Formula	Space group	System	Theory	Result
InSbSe	Pnma, no. 62	-	rev-vdW-DF2	E_form -0.30 eV per atom
NiIrSi	Pnma	(110) surface, no spin	DFT-r2SCAN	workfunction 4.97 eV
CrVB4	P6/mmm, no. 191	-	DFT-r2SCAN	bulk modulus B 255 GPa
Mg2PN3	Cmc21	(100) surface	DFT-r2SCAN	ionization potential 3.76 eV